Simulation summary

tetragonal LiAcPb2Se4 in I4/mmm | r2SCAN | calculated bandgap energy: 1.07 eV
rhombohedral Cd3HgSeTe3 in R3m | LDA | average volume per atom: 32.1 Å^3/atom
In2GaSb3 in P3m1 | MACE-MPA-0 (machine-learned potential) | average volume per atom: 34.0 Å^3/atom
orthorhombic InGaAsSb in Pmm2, uniaxial strain ε = -4.5% along [100] | r2SCAN | maximum first-shell bond length around gallium: 2.643 Å | average Poisson strain: 1.176 %
KLiTa2O6 in Fm-3m | optPBE-vdW | enthalpy of formation: -2.84 eV atom⁻¹
orthorhombic AgAuCuNbTe4 in P222 | PBEsol | minimum optical phonon frequency ω_min at the Γ point (imaginary modes negative): 41.25 cm-1
trigonal Nb5RuCN5 in P3m1 | PBEsol | minimum optical phonon frequency ω_min at the Γ point (imaginary modes negative): -169.3 cm-1
cubic CrTiCoSi in F-43m, lattice parameters set to CrMnCoSi values | WC | density of states within about 0.2 eV of the Fermi energy: 0.989 states/eV per atom | average Fermi velocity: 1.491 10⁵ m/s | spin polarisation in the vicinity of the Fermi level: -81.43 % | maximum atom-resolved spin moment: 0.653 Bohr magnetons
orthorhombic CaSn2Se3 in Immm | r2SCAN | mh* (harmonic average over directions): 0.143 m₀
NiPtAu8 in P4/m | EAM (force field) | shear modulus (VRH average): 31.76 GPa | Young's modulus (Voigt–Reuss–Hill average): 89.59 GPa | highest zone-center phonon frequency of the computed cell: 144.9 cm-1 | enthalpy of mixing ΔH_mix from the I4/m end members PtAu4 and NiAu4: -3.942 meV per atom | Hill-averaged Poisson ratio: 0.411 | longitudinal sound velocity vl (polycrystalline): 3.344 km s⁻¹
rhombohedral Ga7P2As2Sb3 in R3m | PET-OMat-S (machine-learned potential) (remark: without LO-TO splitting) | highest Γ-point phonon frequency: 334 cm-1
ilmenite-type ZnGeO3 in R-3 | HSE06 | calculated bandgap energy: 4.45 eV